Simulation summary

compound  symmetry  system  theory  remark  electron affinity [eV]
ordered In0.5Al0.5P0.5Sb0.5  P3m1  (11-20) slab, 8.5 Å thin film  mBEEF  -  3.93
Ni1 S4 Zr2  Cm  (0 1 0) slab, 9.1 Å thin film  HSE06 hybrid DFT  -  4.26
S4 Sn1 Ti1  P2_1/c  (0 0 1) slab, 9.1 Å thin film  HSE06 hybrid DFT  -  4.96
Cs1 Mo2 O8 V1  P-3m1  (10-10) slab, 4.9 Å thin film  DFT-LDA  -  5.13
KLi2AsBr6  R-3  (11-20) surface, 6.7 Å film  HSEsol  -  3.73
La1 P2 Sb1  Cm  (0 1 0) slab, 7.9 Å thin film  PBEsol+D3(BJ)  -  4.41
Cd1 I2  P-3m1  isolated sheet, 3-layer slab  PBEsol+D3(BJ)  -  4.04
Cl1 Cs1 F6  R-3  (11-20) slab, 7.9 Å thin film  GGA-PBEsol  -  4.66
Se3 Ti2  R-3c  (10-11) slab, 10.3 Å thin film  HSEsol  -  4.87
Ca2MnBr6  -  sheet  HSE06 hybrid DFT  -  2.88
InAl4As3Sb2  Imm2  (100) surface, 8.4 Å film  HSE12s  -  4.02
ordered Ga0.25Al0.75P0.5Sb0.5  Cm  (0 1 0) slab, 10.3 Å thin film  HISS  -  4.25
Ba1 Cl4 Pd1  Pbcn  (0 1 0) slab, 12.4 Å thin film  HISS  -  3.57
Bi1 Ir2 O6  P-31m  (11-20) slab, 10.6 Å thin film  HISS  not the ground state; doubtful  5.58
MgAl2GeO6  C2/c  (100) surface, 7.9 Å film  r2SCAN meta-GGA  -  3.95
ordered Ba0.5Ca0.5Te2  P4/nbm  (1 0 0) slab, 13.8 Å thin film  HSE06 hybrid DFT  -  3.40